Computed values

La3SnI3 (I4132) (compare: elements) was studied in DFT-LDA, where its volume in LDA equals 35.90 Å³ per atom and its formation energy in LDA equals -1.230 eV per atom.
K2ZnTe2 (Ibam) was studied in DD-r2SCANH with spin-orbit coupling, where its excess of the least direct gap over the band gap by DD-r2SCANH equals 0.22 eV.
Within HSE06 hybrid DFT, SrSi7P10 (P1) is found to have a calculated least direct gap of 1.48 eV and a calculated band gap with spin-orbit coupling of 1.36 eV.
HfCoAs (Pnma) was studied in derived from the RPA on formation and cohesion (on r2SCAN's orbitals), where its heat of formation per weight by the RPA equals 0.755 kJ/g.
Within HSE06 hybrid DFT, BaCdS2 (Pnma) is found to have a calculated band gap of 2.64 eV.
Within r2SCAN meta-GGA, Ba3SnRuO7 (Cmcm) is found to have a density of 6.84 g/cm³, an energy above competing phases of 33 meV/atom and a cohesive energy of 5.31 eV/atom.
Within HSE06, with r2SCAN's spin-orbit correction, ScAsTe (Pnma) is found to have a calculated band gap in the cell of 0.47 eV.
Within HSE06 hybrid DFT, CdCN2 (R-3m) is found to have a calculated band gap of 3.63 eV.
Within r2SCAN meta-GGA, La2Ni2Ge (Immm) is found to have a density of 7.69 g/cm³, an energy above competing phases of 54 meV/atom, a cohesive energy of 4.75 eV/atom and a states at Fermi level of 0.35 per eV per atom.
Within r2SCAN+DMFT at 600 K with a fixed double counting, paramagnetic, Co2FeSi (Fm-3m) (double counting: fixed, kelvin: 600) is found to have a paramagnet's gap by DMFT of 0.0 eV, a paramagnet's largest lasting local moment along one axis by DMFT of 2.50 μB and a largest instantaneous local moment along one axis by DMFT of 2.69 μB.
LaCrSe3 (Pnma) was studied in r2SCAN meta-GGA, where its density equals 6.23 g/cm³, its energy above competing phases equals -13 meV/atom and its cohesive energy equals 4.60 eV/atom.
beta-platinum(IV) oxide (Pnnm) was studied in r2SCAN meta-GGA, where its magnetic moment equals 0.00 μB/atom.
Sc3In2Te6 (C2/m) was studied in r2SCAN meta-GGA, where its density equals 5.41 g/cm³, its energy above competing phases equals 45 meV/atom, its cohesive energy equals 3.84 eV/atom and its states at Fermi level equals 0.29 per eV per atom.
La8GeSb5 (I-4) was studied in r2SCAN+rVV10, where its formation energy equals -1.27 eV/atom.
Within r2SCAN meta-GGA, the (130) Pt2HfSi surface (Cmcm) is found to have a work function of 4.68 eV.
Hf2Mn3Ge (P63/mmc) was studied in r2SCAN meta-GGA, where its formation energy equals -0.36 eV/atom.
Within r2SCAN meta-GGA, Li3SrCuN2 (Imma) is found to have a magnetic moment of 0.00 μB/atom.
AgIr(SO4)2 (C2/m) was studied in r2SCAN+rVV10, where its magnetic moment equals 0.00 μB/atom.
Li4Fe3GaO8 (R-3m) was studied in HSE06 hybrid DFT, where its density equals 4.52 g/cm³ and its energy above competing phases equals 48 meV/atom.
the (10-12) Li4MgGe surface (P6/mmm) was studied in r2SCAN meta-GGA, where its surface energy equals 0.66 J/m2.
thorium monotelluride (Pm-3m) was studied in r2SCAN meta-GGA, where its formation energy equals -1.24 eV/atom.
Within r2SCAN meta-GGA, ScAu2 (I4/mmm) is found to have a bulk modulus of 132 GPa.
Within HSE06 hybrid DFT, MgBe2H6 (C2/c) is found to have a calculated least direct gap of 6.09 eV.
Within revTPSS, AuGa (Pnma) is found to have a density of 12.91 g/cm³ and a states at Fermi level of 0.24 per eV per atom.